Calculated properties

r2SCAN run on LuAlO3 (Pnma) finished: highest principal lattice thermal conductivity (LTC) at 300 K from an r2SCAN phonon BTE calculation = 11.50 W/mK
r2SCAN+rVV10 run on NbBr2Cl2 (Immm) finished: highest principal lattice thermal conductivity (LTC) at 300 K from an r2SCAN phonon BTE calculation = 4.69 W/mK
r2SCAN run on Cu2MgSnS4 (I-42m, #121) finished: highest principal lattice thermal conductivity (LTC) at 300 K from an r2SCAN phonon BTE calculation = 6.01 W/mK
r2SCAN run on MgInGaTe4 (I-4, #82), temperature: 300 finished: highest principal lattice thermal conductivity (LTC) at 300 K from an r2SCAN phonon BTE calculation = 4.59 W/mK, isotope-pure κph at T = 300 K, averaged over directions (BTE, r2SCAN) = 3.64 W/mK, relative weight of four-phonon processes in the scattering of heat-conducting phonons at 300 K (r2SCAN Boltzmann transport) = 10.0 %, r2SCAN BTE mean free path Λ50 at 50% thermal conductivity accumulation at 300 K = 94.9 nm, lattice contribution to the thermal conductivity along a at 300 K (Boltzmann transport, r2SCAN functional) = 3.07 W/mK, κL along b at 300 K (r2SCAN, phonon BTE) = 3.07 W/mK
r2SCAN run on Lu2Te3 (Fddd, #70) finished: highest principal lattice thermal conductivity (LTC) at 300 K from an r2SCAN phonon BTE calculation = 2.52 W/mK, lattice thermal conductivity enhancement on isotopic purification at 300 K (r2SCAN) = 0.45 %
r2SCAN run on ordered MgSn0.5Si0.5As2 (I-4, #82) finished: highest principal lattice thermal conductivity (LTC) at 300 K from an r2SCAN phonon BTE calculation = 14.51 W/mK
r2SCAN+rVV10 run on YPSe4 (P-1, #2) finished: highest principal lattice thermal conductivity (LTC) at 300 K from an r2SCAN phonon BTE calculation = 2.31 W/mK
r2SCAN+rVV10 run on Sr2Bi2O2Te3 (C2/m, #12) finished: highest principal lattice thermal conductivity (LTC) at 300 K from an r2SCAN phonon BTE calculation = 2.48 W/mK
r2SCAN run on alpha-B (R-3m) finished: highest principal lattice thermal conductivity (LTC) at 300 K from an r2SCAN phonon BTE calculation = 172.01 W/mK, lattice thermal conductivity enhancement on isotopic purification at 300 K (r2SCAN) = 16.7 %
r2SCAN run on Ga4SiO8 (C2/m, #12) finished: highest principal lattice thermal conductivity (LTC) at 300 K from an r2SCAN phonon BTE calculation = 16.26 W/mK
r2SCAN run on ZnAlON (Pca2_1, #29), temperature: 300 finished: highest principal lattice thermal conductivity (LTC) at 300 K from an r2SCAN phonon BTE calculation = 31.60 W/mK, isotope-pure κph at T = 300 K, averaged over directions (BTE, r2SCAN) = 29.06 W/mK, relative weight of four-phonon processes in the scattering of heat-conducting phonons at 300 K (r2SCAN Boltzmann transport) = 4.8 %, r2SCAN BTE mean free path Λ50 at 50% thermal conductivity accumulation at 300 K = 298.6 nm, lattice contribution to the thermal conductivity along a at 300 K (Boltzmann transport, r2SCAN functional) = 28.08 W/mK, κL along b at 300 K (r2SCAN, phonon BTE) = 23.84 W/mK
r2SCAN+rVV10 run on Sr2Cu2ZrS5 (C2/m) finished: highest principal lattice thermal conductivity (LTC) at 300 K from an r2SCAN phonon BTE calculation = 3.34 W/mK
r2SCAN+rVV10 run on ordered ZnSnSb0.5As1.5 (C2, #5) finished: highest principal lattice thermal conductivity (LTC) at 300 K from an r2SCAN phonon BTE calculation = 13.46 W/mK
r2SCAN+rVV10 run on In3AsSe6 (P-1, #2) finished: highest principal lattice thermal conductivity (LTC) at 300 K from an r2SCAN phonon BTE calculation = 1.34 W/mK
r2SCAN+rVV10 run on Ba4SbAsO (I4mm, #107) finished: highest principal lattice thermal conductivity (LTC) at 300 K from an r2SCAN phonon BTE calculation = 0.92 W/mK
r2SCAN run on Ba6ZrO8 (Fm-3m, #225) finished: highest principal lattice thermal conductivity (LTC) at 300 K from an r2SCAN phonon BTE calculation = 1.80 W/mK, lattice thermal conductivity enhancement on isotopic purification at 300 K (r2SCAN) = 0.13 %
r2SCAN run on Ag2CdSiTe4 (I-42m, #121), temperature: 300 finished: highest principal lattice thermal conductivity (LTC) at 300 K from an r2SCAN phonon BTE calculation = 1.00 W/mK, isotope-pure κph at T = 300 K, averaged over directions (BTE, r2SCAN) = 0.97 W/mK, relative weight of four-phonon processes in the scattering of heat-conducting phonons at 300 K (r2SCAN Boltzmann transport) = 28.1 %, r2SCAN BTE mean free path Λ50 at 50% thermal conductivity accumulation at 300 K = 40.3 nm, lattice contribution to the thermal conductivity along a at 300 K (Boltzmann transport, r2SCAN functional) = 1.00 W/mK, κL along b at 300 K (r2SCAN, phonon BTE) = 1.00 W/mK
r2SCAN+rVV10 run on Li2MgHfS4 (C2/m, #12), temperature: 300 finished: highest principal lattice thermal conductivity (LTC) at 300 K from an r2SCAN phonon BTE calculation = 4.97 W/mK, isotope-pure κph at T = 300 K, averaged over directions (BTE, r2SCAN) = 2.89 W/mK, relative weight of four-phonon processes in the scattering of heat-conducting phonons at 300 K (r2SCAN Boltzmann transport) = 11.0 %, r2SCAN BTE mean free path Λ50 at 50% thermal conductivity accumulation at 300 K = 12.4 nm, lattice contribution to the thermal conductivity along a at 300 K (Boltzmann transport, r2SCAN functional) = 1.36 W/mK, κL along b at 300 K (r2SCAN, phonon BTE) = 4.97 W/mK
r2SCAN run on spinel ZnSc2S4 finished: highest principal lattice thermal conductivity (LTC) at 300 K from an r2SCAN phonon BTE calculation = 9.05 W/mK, lattice thermal conductivity enhancement on isotopic purification at 300 K (r2SCAN) = 1.02 %
r2SCAN run on TmCuO2 (R-3m) finished: highest principal lattice thermal conductivity (LTC) at 300 K from an r2SCAN phonon BTE calculation = 24.26 W/mK, lattice thermal conductivity enhancement on isotopic purification at 300 K (r2SCAN) = 1.05 %
r2SCAN run on CaPbTe2 (P4/mmm) finished: highest principal lattice thermal conductivity (LTC) at 300 K from an r2SCAN phonon BTE calculation = 2.40 W/mK
r2SCAN+rVV10 run on CdIn4P4Se (R3m) finished: highest principal lattice thermal conductivity (LTC) at 300 K from an r2SCAN phonon BTE calculation = 14.85 W/mK
r2SCAN run on BiZrO4 (P-1, #2) finished: highest principal lattice thermal conductivity (LTC) at 300 K from an r2SCAN phonon BTE calculation = 2.51 W/mK
r2SCAN+rVV10 run on BaP4Te2 (Pnma, #62) finished: highest principal lattice thermal conductivity (LTC) at 300 K from an r2SCAN phonon BTE calculation = 4.86 W/mK
r2SCAN run on Li4BaP2 (R-3m, #166) finished: highest principal lattice thermal conductivity (LTC) at 300 K from an r2SCAN phonon BTE calculation = 3.39 W/mK, lattice thermal conductivity enhancement on isotopic purification at 300 K (r2SCAN) = 1.32 %
r2SCAN+rVV10 run on Sr3AlSb3 (Cmce, #64) finished: highest principal lattice thermal conductivity (LTC) at 300 K from an r2SCAN phonon BTE calculation = 1.75 W/mK
r2SCAN run on orthorhombic Y2TiO5 finished: highest principal lattice thermal conductivity (LTC) at 300 K from an r2SCAN phonon BTE calculation = 10.68 W/mK, lattice thermal conductivity enhancement on isotopic purification at 300 K (r2SCAN) = 0.26 %
r2SCAN+rVV10 run on CsAgThS3 (Cmcm, #63) finished: highest principal lattice thermal conductivity (LTC) at 300 K from an r2SCAN phonon BTE calculation = 3.59 W/mK
r2SCAN run on Y2(CN2)3 (R-3c, #167) finished: highest principal lattice thermal conductivity (LTC) at 300 K from an r2SCAN phonon BTE calculation = 3.92 W/mK
r2SCAN run on Sr2TeF2 (I4/mmm, #139) finished: highest principal lattice thermal conductivity (LTC) at 300 K from an r2SCAN phonon BTE calculation = 4.52 W/mK
r2SCAN run on Rh2Sn3S3 (R-3) finished: highest principal lattice thermal conductivity (LTC) at 300 K from an r2SCAN phonon BTE calculation = 9.50 W/mK
r2SCAN run on OsGe (P2_13, #198) finished: highest principal lattice thermal conductivity (LTC) at 300 K from an r2SCAN phonon BTE calculation = 9.03 W/mK